DFT-r2SCAN run on ordered Zr0.75Ti0.25O2 (Pm) (remark: doubtful: the cell and its end members may not have kept one structure) finished: mixing enthalpy with respect to Pnma TiO2 and Pnma ZrO2 = 27.65 meV per atom
DFT-PBEsol run on ordered Zr0.5Ti0.5O2 (Pmc21) (remark: doubtful: the cell and its end members may not have kept one structure) finished: mixing enthalpy with respect to Pnma TiO2 and Pnma ZrO2 = 34.45 meV per atom